DFT results

AgFe5NiPt3 in Pmm2 by HSE06 (remark: doubtful: it includes the strain energy of another functional's geometry) => ΔE_f -0.28 eV/atom
AlCr2Ga11Ti2 in Fmm2 by MACE-MPA-0 (machine-learned potential) => ΔE_f -0.18 eV/atom
Ag2S3SnTeZn in P1, Se replacing S (SeS) (site 2 of 2), 1 in 15 by rev-vdW-DF2 (remark: doubtful: it includes the strain energy of another functional's geometry) => energy of substitution 0.30 eV
Au3In2Sb in C2/m by rev-vdW-DF2 (remark: doubtful) => DOS near E_F (about ±0.4 eV) 0.389 states/eV per atom
Hg2S3Zn in C2 by r2SCAN => computed widest gap in the density of states around E_F 1.851 eV, computed energy gap between occupied and unoccupied states 1.851 eV
CaLa9Y2 in P4/mmm, neutral vacant La site (VLa) (site 4 of 4), 24-atom cell by r2SCAN => DOS near E_F (about ±0.4 eV) 1.452 states/eV per atom
C2ScSe2Y3 in P3m1, (11-20) surface, 3.7 Å film by HSE06 => average nearest-neighbor distance 2.338 Å, film thickness t from the outermost nuclear positions 2.503 Å, closest atom–atom distance 2.091 Å
NaCl-type indium monoarsenide, Mn replacing In (MnIn), 1 in 16 by r2SCAN => a-axis length 5.659 Å, doped-site bond distance d_avg, averaged over the 6 nearest neighbours 2.638 Å, volume change per atom -1.300 %
WAl, (001) film, about 12 Å thick ({100} on the underlying cubic axes) by optB86b-vdW => DOS near E_F (about ±0.2 eV) 0.212 states/eV per atom
CoPS3 in C2/m, sheet, 2 layers by r2SCAN+rVV10 => cleavage energy E_cl 0.07 J/m2
CsCl-type ruthenium monosilicide in Pm-3m, Sb replacing Ru (SbRu), 1 in 16 by rMS-RPBEl => DOS near E_F (about ±0.4 eV) 0.264 states/eV per atom
delta-tungsten mononitride in P-6m2, F replacing N (FN), 25% F by HSE06 => DOS near E_F (about ±0.4 eV) 0.318 states/eV per atom